[HSE06 ΔSCF on r²SCAN+rVV10 geometries] dimerized Si(100) (2×1) fully covered by OH/H pairs, one per dimer, with the OH groups in line along one side of the row, C atom (in C6H19AlN3; bonded to 3 H and N; C-N 1.45 Å; one of 4 alike) of reacted Al(NMe2)3 (turned into C6H19AlN3 (with H from the slab, on O)), at a coverage of 0.85/nm² (remark: its lab check passed, but had no case like this; the surface is metastable, as it has a lower form; other products may be lower): EB(C 1s) (adsorbate-free surface E_vac = 0, calibrated to one experimental line) = 290.26 eV
[RPBE ΔSCF on r²SCAN+rVV10 geometries] Cu(110) (clean surface), C atom (in C6H5CoO; bonded to H, 2 C and Co; one of 3 alike) of the adsorbed product of the step CoCp(CO)2 → Co(C5H5)(CO)* + CO*, at a coverage of 0.93/nm² (remark: its lab check passed, but had no case like this; the product may have lower forms): EB(C 1s) (EF = 0, calibrated to one experimental line) = 284.57 eV
[RPBE ΔSCF on r²SCAN+rVV10 geometries] gaseous dicobalt octacarbonyl (Co2(CO)8), C atom (bonded to O and 2 Co; one of 2 alike), molecule in vacuo: C 1s binding energy (referenced to the vacuum level, calibrated to one measured line) = 293.03 eV, C 1s core-level shift with respect to C bound to 4 H atoms in gaseous CH4 = 2.19 eV
[PBEsol ΔSCF on r²SCAN+rVV10 geometries] hydroxylated wurtzite ZnO(0001), with 5.6 bridging OH per nm², C atom (in C4H13N2OSn; bonded to 3 H and N; one of 4 alike) of the adsorbed product of the step O-Sn(NMe2)3* + H2O → O-Sn(NMe2)2(OH)* + HNMe2 (earlier: Sn(NMe2)4 binds at O-H and loses NMe2 as HNMe2), coverage 0.92 per nm² (remark: its lab check passed, but had no case like this; the slab has an unscreened polarization field; the slab's own field lowers the top's lines by roughly 0.2 eV against the substrate's; the product may have lower forms): EB(C 1s) (adsorbate-free surface E_vac = 0, calibrated to one experimental line) = 288.76 eV